Simulation summary

When the gas-phase dissociative ionization e⁻ + GeMe3(dmp) → GeMe2(dmp) + CH3⁺ + 2 e⁻ (dmp: 3-dimethylaminopropyl) is calculated with r2SCAN-D4//ωB97X-D3(BJ) (remark: not checked against measurements), the Eth (thermochemical, 0 K) is 13.25 eV.
When the gas-phase dissociative ionization e⁻ + Pd(NH2)(acac) → Pd(acac) + NH2⁺ + 2 e⁻ (acac: acetylacetonato) is calculated with ωB97M-V//ωB97X-D3(BJ) (remark: not checked against measurements), the Eth (thermochemical, 0 K) is 13.17 eV.
We ran ωB97M-V//ωB97X-D3(BJ) on the gas-phase dissociative electron attachment e⁻ + Co(CO)(NO)(NCMe) → Co(CO)(NCMe)⁻ (rearranged) + NO (NCMe: acetonitrile) (remark: not checked against measurements; spin-contaminated; a ground state's spin is unsure) and found that its Eth (thermochemical, 0 K) is 0.97 eV.
We ran ωB97M-V//ωB97X-D3(BJ) on the gas-phase dissociative ionization e⁻ + GaMe2(hmds) → GaMe2 + hmds⁺ (rearranged) + 2 e⁻ (hmds: bis(trimethylsilyl)amido) (remark: not checked against measurements) and found that its Eth (thermochemical, 0 K) is 9.71 eV.
We ran CCSD(T)//ωB97X-D3(BJ) on the gas-phase ion-pair formation e⁻ + Ni(CO)(PH3) → Ni(PH3)⁻ (as loosely held pieces) + CO⁺ + e⁻ (remark: not checked against measurements; some of this molecule's thresholds have a large triples correction) and found that its Eth (thermochemical, 0 K) is 16.16 eV.
We ran CCSD(T)//ωB97X-D3(BJ) on the gas-phase dissociative electron attachment e⁻ + ScEt2(NH2) → ScEt(NH2)⁻ + C2H5 (remark: not checked against measurements) and found that its Eth (thermochemical, 0 K) is 2.06 eV.
We ran r2SCAN-D4//ωB97X-D3(BJ) on the gas-phase dissociative ionization e⁻ + ScH(OiPr)2 → ScH(OiPr) + OiPr⁺ (rearranged) + 2 e⁻ (remark: not checked against measurements) and found that its Eth (thermochemical, 0 K) is 10.62 eV.
When the gas-phase ion-pair formation e⁻ + Fe(dmbd)(CO)3 → Fe(CO)3⁻ + dmbd⁺ + e⁻ (dmbd: 2,3-dimethylbutadiene) is calculated with PBE0-D3(BJ)//ωB97X-D3(BJ) (remark: not checked against measurements; the double hybrid and the other functionals disagree; a ground state's spin is unsure), the Eth (thermochemical, 0 K) is 9.06 eV.
When the gas-phase ion-pair formation e⁻ + Sb(SiMe3)Cl2 → Sb(SiMe3)Cl⁺ (rearranged) + Cl⁻ + e⁻ is calculated with ωB97M-V//ωB97X-D3(BJ) (remark: not checked against measurements), the Eth (thermochemical, 0 K) is 6.99 eV.
We ran PBE0-D3(BJ)//ωB97X-D3(BJ) on the gas-phase ion-pair formation e⁻ + Hf(NHMe)(NMe2)3 → Hf(NHMe)(NMe2)2⁺ + NMe2⁻ + e⁻ (remark: not checked against measurements) and found that its Eth (thermochemical, 0 K) is 8.83 eV.
We ran B2GP-PLYP-D3(BJ)//ωB97X-D3(BJ) on the gas-phase dissociative electron attachment e⁻ + NbF4(NHtBu) → NbF3(NHtBu) + F⁻ (remark: not checked against measurements) and found that its Eth (thermochemical, 0 K) is 1.93 eV.
When the ion-pair process e⁻ + BH2(NiPr2)(g) → BH2⁻(g) + NiPr2⁺(g, rearranged) + e⁻ is calculated with r2SCAN-D4//ωB97X-D3(BJ) (remark: not checked against measurements; a ground state's spin is unsure), the Eth (thermochemical, 0 K) is 9.48 eV.